compound	symmetry	system	functional	result
GeSe	-	two-dimensional structure, under an in-plane biaxial strain of +2%	DFT (LDA)	strain energy per atom 6.952 meV per atom; average in-plane stress (tensile positive) 1.312 N/m
rhombohedral InGa3O6	R3	-1.5% (0001) biaxial strain	DFT (LDA)	strain energy per atom 6.790 meV per atom; average in-plane normal stress (+ tensile, − compressive) -6.926 GPa
tetragonal FePd2PtNi4	P4mm	uniaxial strain ε = +0.75% along [001]	MACE-MPA-0 (machine-learned potential)	strain energy per atom 0.304 meV per atom; uniaxial tensile stress (negative in compression) 1.016 GPa
hexagonal BaAlBO3F2	P-62c	uniaxial strain ε = +0.75% along [0001]	DFT-PBEsol	strain energy per atom -0.101 meV per atom; uniaxial tensile stress (negative in compression) 0.621 GPa